First-principles data

We ran r2SCAN+rVV10 on CdMg$_2$TeSe$_2$ in Cmc2$_1$, #36 and found that its bulk modulus B$_0$ is 47 GPa. We ran r2SCAN+rVV10 on InBi$_3$Te$_4$ in R$\bar{3}$m, #166 and found that its bulk modulus B$_0$ is 34 GPa. We ran r2SCAN on CuScTe2 in R3m and found that its bulk modulus B$_0$ is 60 GPa. When Ni$_3$MgSi$_2$ in Imm2, #44 is calculated with PBEsol, the bulk modulus B$_0$ is 153 GPa. We ran r2SCAN+rVV10 on HfSiTe3 in Pnma and found that its bulk modulus B$_0$ is 21 GPa. We ran r2SCAN on hexagonal Ir3RuHo2 in P6_3/mmc, #194 and found that its bulk modulus B$_0$ is 212 GPa. We ran r2SCAN on Ca2HfO4 in Pbam and found that its bulk modulus B$_0$ is 136 GPa. When BaZnBO$_3$F in P$\bar{6}$, #174 is calculated with r2SCAN, the bulk modulus B$_0$ is 92 GPa. When K3Cd2SbO6 in C2/m is calculated with r2SCAN, the bulk modulus B$_0$ is 90 GPa. We ran r2SCAN+rVV10 on AlGeSe$_3$ in P$\bar{3}$1m, #162 and found that its bulk modulus B$_0$ is 36 GPa. We ran r2SCAN on CuRhLa in Pnma, #62 and found that its bulk modulus B$_0$ is 94 GPa. We ran r2SCAN+rVV10 on Bi$_2$CaO$_4$ in C2/m, #12 and found that its bulk modulus B$_0$ is 56 GPa. We ran r2SCAN+rVV10 on Hg2CdZnS4 in I-4 and found that its bulk modulus B$_0$ is 67 GPa. When Ni$_2$MgO$_4$ in I4$_1$/amd, #141 is calculated with r2SCAN+U, the bulk modulus B$_0$ is 168 GPa. When Ba$_2$CoSe$_3$O$_9$ in P$\bar{1}$, #2 is calculated with r2SCAN+U, the bulk modulus B$_0$ is 40 GPa. When Cd5Te4S in R3m is calculated with r2SCAN+rVV10, the bulk modulus B$_0$ is 45 GPa. We ran PBEsol on InCo in P6/mmm, #191 and found that its bulk modulus B$_0$ is 120 GPa. We ran r2SCAN on Zn$_4$Ni$_{15}$Mn in P4/mmm, #123 and found that its bulk modulus B$_0$ is 191 GPa. When telluronevskite (Bi3TeSe2) in P-3m1 is calculated with r2SCAN+rVV10, the bulk modulus B$_0$ is 34 GPa. When stannite CdAg$_2$GeSe$_4$ is calculated with r2SCAN, the bulk modulus B$_0$ is 53 GPa. We ran r2SCAN on SrZrGeO5 in C2/c and found that its bulk modulus B$_0$ is 107 GPa. When Al$_2$CoMn in P4/mmm, #123 is calculated with r2SCAN, the bulk modulus B$_0$ is 118 GPa. We ran r2SCAN on Nb$_2$Zr$_2$C$_3$N in R$\bar{3}$m, #166 and found that its bulk modulus B$_0$ is 277 GPa. We ran r2SCAN+rVV10 on LiBeAs in P4/nmm and found that its bulk modulus B$_0$ is 58 GPa.